[r2SCAN+rVV10] a shorted capacitor of polar (Pca21) Hf0.5Zr0.5O2 (001) between Mo(110) electrodes, 8 cation planes thick, ordered alloy, bcc Mo strained to fit the film, abrupt single-domain model, polarization counted from cubic fluorite, with Ta in place of all the outermost cations and 1/2 O added for each outermost cation at its top interface, polarized away from the top interface (remark: not checked against measurements): shift of the top interface's electron barrier from the stoichiometric interface's = 0.40 eV
[PBEsol on r2SCAN+rVV10 geometries] ferroelectric o-phase (Pca21) Hf0.5Zr0.5O2 (111) layer between two grounded Ru (0001) contacts, 6 cation planes thick, ordered alloy, hcp Ru strained to fit the film, abrupt single-domain model, polarization counted from cubic fluorite, with W in place of all the outermost cations and 1 O added for each outermost cation at its top interface, polarized away from the top interface (remark: not checked against measurements; the film became distorted at an interface): shift of the top interface's electron barrier from the stoichiometric interface's = -0.05 eV
[r2SCAN+rVV10] ferroelectric o-phase (Pca21) Hf0.5Zr0.5O2 (001) layer between two grounded W (110) contacts, abrupt-interface single-domain slab with 8 cation planes, ordered cation arrangement, film lattice imposed in plane on bcc W, zero of polarization at cubic fluorite, 1/2 F inserted at the top interface per topmost cation, P toward the top electrode (remark: not checked against measurements): shift of the top interface's electron barrier from the stoichiometric interface's = 0.06 eV
[LDA on r2SCAN+rVV10 geometries] a shorted capacitor of wurtzite Al0.67Sc0.33N (0001) between Pt(111) electrodes, 8 cation planes thick, ordered alloy with zigzag chains of the rarer cation, fcc Pt strained to fit the film, abrupt single-domain model, with Al in place of all the outermost cations at its top interface, polarized toward the top interface (remark: not checked against measurements): shift of the top interface's electron barrier from the stoichiometric interface's = -0.30 eV